Calculated properties

clean (100)-oriented TiN surface, Mo(CO)6 adsorbed on a full inhibitor layer of diethyl sulfide (bound by Et2S → C2H5S* + C2H5*; 2.2 per nm²), 1.78 nm² supercell / r2SCAN+rVV10 / nearest-neighbor distance from the molecule's O to surface Ti 2.25 Å / height of the precursor Mo atom above the topmost heavy atom of the undisturbed layer 1.1 Å / Q_Bader(adsorbate) -0.10 e